Computed values

formula & space group & method & permittivity at 633 nm (ε1) & permittivity at 633 nm (ε2) \\
\hline
Zr4NiC3 & P63/mmc & DFT (r2SCAN) & -0.56 & 24 \\
Ga₃In₄Ba & P4/mmm, #123 & DFT (r2SCAN) & -3.9 & 28 \\
Pd₂CaSi & Pnma, #62 & DFT (r2SCAN) & 1.7 & 16 \\
Pt₄PdSr₂Si₃ & P-4m2, #115 & DFT (r2SCAN) & -4.7 & 14 \\
ZnIrMgSi & P-6m2, #187 & DFT (r2SCAN) & 4.9 & 12 \\
In₆Ir₄Sr & I-42m, #121 & DFT (r2SCAN) & 1.3 & 12 \\
LaNiCuGe2 & P4/nmm & DFT (r2SCAN) & -1.1 & 12 \\
Zn₂Ni₃La₂ & C2/m, #12 & DFT (r2SCAN) & -2.3 & 22 \\
Mg6Au10Zn & P-31m & DFT (r2SCAN) & -23 & 12 \\
Sn₂SrSe₄ & Cmcm, #63 & r2SCAN+rVV10 & 11 & 5.2 \\
In₄Pt₂LaSr & Amm2, #38 & DFT (r2SCAN) & 2.0 & 18 \\
Y₈PSe₄S₃ & R-3m, #166 & DFT (r2SCAN) & -5.6 & 5.0 \\
Pt₄RhTa₅ & P4/mmm, #123 & DFT (r2SCAN) & -3.5 & 32 \\
Ga₃AgCu₄Y₂ & P-4m2, #115 & DFT (r2SCAN) & -12 & 7.1 \\
AgMg₇ & Fm-3m, #225 & DFT (r2SCAN) & -28 & 9.8 \\
SnIn₂Au₂ & Cmcm, #63 & DFT (r2SCAN) & -16 & 29 \\